DFT results

## single Rh adatom at an Si-substituted B-type step of Rh(111), with every second edge atom replaced by Si
transition-state theory on PBEsol results
remark: the same calculation in r2SCAN+rVV10 missed its lab check on barriers; the added element's arrangement is assumed
rate per path of hopping on the terrace (25 °C): 1.5e+09 s⁻¹
rate per path of hopping on the terrace (100 °C): 6.4e+09 s⁻¹
rate per path of hopping on the terrace (250 °C): 3.4e+10 s⁻¹
rate per path of hopping on the terrace (400 °C): 8.7e+10 s⁻¹

## Ir monomer at a close-packed step on Cu(100)
transition-state theory on PBEsol with r2SCAN+rVV10's prefactor results
remark: the same calculation in r2SCAN+rVV10 missed its lab check on barriers; the adatom is metastable, as it's lower once it enters or rearranges the surface
rate per path of hopping on the terrace (25 °C): 1.2e-08 s⁻¹
rate per path of hopping on the terrace (100 °C): 0.00015 s⁻¹
rate per path of hopping on the terrace (250 °C): 6.9 s⁻¹
rate per path of hopping on the terrace (400 °C): 2700 s⁻¹